r2SCAN predicts that an O atom (bonded to 1 In, 1 Ga and 1 Zn; to 1 In and 2 Ga without the defect; 2.32 Å from the defect) at an O vacancy (charge +2; the missing O was bonded to 2 In, 1 Ga and 1 Zn; nearest metals Zn at 2.1 Å, In at 2.5 Å, In at 2.5 Å, Ga at 2.7 Å and In at 3.5 Å) in amorphous In-Ga-Zn oxide (In:Ga:Zn = 3:1:1) (remark: such values missed their lab check; a learned potential made the glass; includes a lasting rearrangement of the glass) has a ¹⁷O quadrupolar coupling constant C_Q of 4.74 MHz and a ηQ of 0.76.

HSE06 on r2SCAN geometries gives an O atom (neighbours Ga at 1.96 Å (which has 5 O), Zn at 1.96 Å (4 O), In at 2.17 Å (5 O), In at 2.22 Å (5 O); 2.54 Å from the defect) at interstitial H (charge -1; as H on metal; nearest metals In at 1.9 Å, In at 2.0 Å, Zn at 2.2 Å, Ga at 3.2 Å and Zn at 3.3 Å) in low-density a-InGaZnO4 (ρ = 5.53 g/cm³) (remark: such values missed their lab check; a learned potential made the glass; usually not the lowest form at this charge; the sign means little, as η is near 1) a ¹⁷O quadrupolar coupling constant C_Q of 2.20 MHz and a ηQ of 0.93.